Computed values

Q: What does r2SCAN+rVV10 give for a surface W atom (bonded to 2 O and 10 W, and to Cl of the adsorbate; 1.1 Å below the adsorbate-free surface's top heavy atom; one of 2 alike) beside the adsorbed product of the step TiCl4 → TiCl3* + Cl* on W(110), with half a layer of O in threefold hollows (2×1) (coverage 0.88 per nm²) (remark: the product may have lower forms)?
A: The smallest bonded W–O distance is 1.99 Å, the maximum W–O bond length is 2.12 Å, the lower end of the W–W bond-length range is 2.61 Å, the length of the longest tungsten–tungsten bond is 3.19 Å and the W–Cl(ads) bond length is 2.77 Å.